Calculated properties

TASK gives an Al vacancy near the interface of pseudomorphic Al0.25Ga0.75N on GaN(0001) (6.1 Å into the Al0.25Ga0.75N from interface 2, the N face, (000-1), of GaN against Al0.25Ga0.75N, at a site bonded to 4 N) (remark: one site in one model; the same calculation in HSE06 missed its lab check) an effective Hubbard correlation energy U of the defect at charge -1 of 0.40 eV and an effective Hubbard correlation energy U of the defect at charge -2 of 0.35 eV.

hybrid DFT (HSE06) gives the complex formed by a fluorine atom occupying an oxygen lattice site and a vacant zirconium site in zircon-type ZrSiO4 (charge 0, spin 1/2, about C1 symmetry) (remark: this charge is never the stable one) a total spin population on the F atoms of 0.00 electrons, a total spin population on the O atoms of 1.01 electrons, a total spin population on the Si atoms of -0.01 electrons and a total spin population on the Zr atoms of -0.01 electrons.